DFT results

Calculations on BeZn3S4 in P-43m with PBE yield a B_0 of 75 GPa.
Calculations on Pt2In3Al in Cmmm with PBEsol yield a B_0 of 113 GPa.
Calculations on In4GaSb3As2 in Cm with MACE-MPA-0+D3(BJ) (machine-learned potential) yield a B_0 of 49 GPa.
With MACE-MPA-0 (machine-learned potential), we obtain for Ba3ZrSn2O9 in P-3m1 a B_0 of 136 GPa.
Calculations on Hg5SSe4 in R3m with Stillinger-Weber (force field) yield a B_0 of 55 GPa.
With PBE, we obtain for NiCuAl2 in P4/mmm a B_0 of 137 GPa.
Calculations on MnFeB2 in Pmn21 with MACE-MPA-0 (machine-learned potential) yield a B_0 of 208 GPa.
Calculations on chalcopyrite zinc germanium arsenide with r2SCAN yield a B_0 of 70 GPa.